Computed values

At the r²SCAN+rVV10 level, the Li$_2$Si$_2$O$_5$ (010) surface (space group Ccc2) shows an E$_{surf}$ of 0.60 J m⁻².

At the r2SCAN level, the (101) surface of CuAl2-type Ta2Ni (space group I4/mcm) (no spin) shows an E$_{surf}$ of 3.00 J m⁻².

At the PBE level, the IrPtBe$_2$ (110) surface (space group Fm-3m) shows an E$_{surf}$ of 2.44 J m⁻².

At the r²SCAN+rVV10 level, the NaCl-type YS (100) surface shows an E$_{surf}$ of 0.82 J m⁻².

According to r2SCAN, the (211) surface of BeRh2O4 (space group Fd-3m) has an E$_{surf}$ of 1.81 J m⁻².

At the r2SCAN level, the LiSi$_2$N$_3$ (010) surface (space group Cmc2$_1$) shows an E$_{surf}$ of 2.12 J m⁻².

According to PBE, the Ni$_2$Si (112) surface (space group I4/mmm) (spin polarisation off) has an E$_{surf}$ of 1.64 J m⁻².

At the r2SCAN level, the YPt (211) surface (space group Pm-3m) shows an E$_{surf}$ of 1.20 J m⁻².

At the r2SCAN level, the CaNiSi$_2$ (100) surface (space group Cmcm) (spin polarisation off) shows an E$_{surf}$ of 1.23 J m⁻².

According to r2SCAN, the Li$_2$TiN$_2$ (0001) surface (space group P-3m1) has an E$_{surf}$ of 0.37 J m⁻².

According to r²SCAN+rVV10, the LaPtP (0001) surface (space group P6$_3$/mmc) has an E$_{surf}$ of 1.70 J m⁻².

According to r²SCAN+rVV10, the ThNi$_2$Ge$_2$ (112) surface (space group I4/mmm) (spin polarisation off) has an E$_{surf}$ of 1.80 J m⁻².

At the r²SCAN+rVV10 level, the NbSn$_2$ (111) surface (space group Fddd) shows an E$_{surf}$ of 1.40 J m⁻².

According to r²SCAN+rVV10, the Yb$_3$SiO (100) surface (space group Pnma) has an E$_{surf}$ of 1.05 J m⁻².

According to r²SCAN+rVV10, the Y$_2$BiO$_2$ (101) surface (space group I4/mmm) has an E$_{surf}$ of 1.03 J m⁻².

At the r2SCAN level, the BaAcPd$_2$P$_2$ (001) surface (space group P2$_1$) shows an E$_{surf}$ of 0.84 J m⁻².

According to r²SCAN+rVV10, the ThZr$_3$Sb (010) surface (space group Cmcm) has an E$_{surf}$ of 0.72 J m⁻².

At the r²SCAN+rVV10 level, the hcp Cd (0001) surface shows an E$_{surf}$ of 0.49 J m⁻². Experiment gives Cd (phase not stated) a mean surface energy of 0.67 J/m² (573 K).

According to r²SCAN+rVV10, the ZrIn$_3$ (001) surface (space group I4/mmm) has an E$_{surf}$ of 1.12 J m⁻².

At the r²SCAN+rVV10 level, the rock-salt LaO (331) surface shows an E$_{surf}$ of 1.42 J m⁻².

According to r²SCAN+rVV10, the ZnGa$_2$S$_4$ (001) surface (space group P2$_1$/m) has an E$_{surf}$ of 0.14 J m⁻².

According to PBE, the BaIr (11-20) surface (space group P6$_3$/mmc) has an E$_{surf}$ of 0.67 J m⁻².

According to r²SCAN+rVV10, the (001) surface of LuIr2Ge2 (space group I4/mmm) has an E$_{surf}$ of 1.40 J m⁻².

According to PBE, the Li$_2$PtSn (331) surface (space group F-43m) has an E$_{surf}$ of 0.81 J m⁻².

According to r2SCAN, the NiS$_2$ (010) surface (space group Pnnm) has an E$_{surf}$ of 0.62 J m⁻².

According to r2SCAN, the B$_4$AsP$_3$ (110) surface (space group I-42m) has an E$_{surf}$ of 1.95 J m⁻².

At the PBE level, the (211) surface of Ba2PdPt (space group Fm-3m) shows an E$_{surf}$ of 0.48 J m⁻².

At the r2SCAN level, the La$_2$RhSi$_2$ (20-1) surface (space group C2/m) shows an E$_{surf}$ of 0.66 J m⁻².

According to PBE, the (001) surface plane of BaZrRh5As2 (space group P4/mmm) (alternative termination) has an E$_{surf}$ of 0.79 J m⁻².

At the PBE level, the Pd$_2$Cu$_5$ (10-10) surface (space group P6/mmm) shows an E$_{surf}$ of 1.26 J m⁻².

According to r2SCAN, the USi$_3$ (211) surface (space group Pm-3m) has an E$_{surf}$ of 1.76 J m⁻².

At the PBE level, the Ba$_4$Y$_3$Pb$_4$ (001) surface (space group P-42m) shows an E$_{surf}$ of 0.29 J m⁻².